Calculated properties

Compound  Method  Remark  Shortest adatom–W bond length at the global-minimum site [angstrom]  Vertical distance above the outermost atom of the clean surface, at the minimum-energy site [angstrom]  q_Bader at the most stable adsorption site [e]  Hirshfeld spin moment (absolute value) of the adsorbed atom at its global-minimum adsorption site [μB]
Os/W(100) (single adatom)  r2SCAN+rVV10  the slab's magnetism may be an artefact  2.51  1.25  -1.07  0.09